Calculations on gaseous CH2FI⁻ (doublet, in loosely held pieces, anion of: fluoroiodomethane) with ωB97X-D3(BJ) yield a Hirshfeld spin population on the F atom of 0.13 and a Hirshfeld spin population on the I atom of 0.01. Calculations on gaseous CFClBr2⁻ (doublet, anion of: dibromochlorofluoromethane) with ωB97X-D3(BJ) yield a Hirshfeld spin population on the F atom of 0.04, a Hirshfeld spin population on the Cl atom of 0.08, a lowest Hirshfeld spin population on one Br atom of 0.10 and a highest Hirshfeld spin population on one Br atom of 0.33.